DFT results

Formula	Space group	System	Method	Energy of a vacancy of the most electronegative element [eV]	Change of the net moment by a vacancy [μB]
Ba2O16Zr7	No. 148	neutral oxygen-site vacancy	DFT (r2SCAN)	6.26	0.00